First-principles data

crystal & case & functional & remark & dopant or impurity segregation energy, bulk W substitutional site as zero (negative if trapped) [eV] \\
\hline
Sn segregated at the Σ5 (210)[001] symmetric tilt grain boundary in bcc W & substituting for W on the boundary plane, one solute atom per 0.90 nm² & r2SCAN & this method missed its lab check & -1.05 \\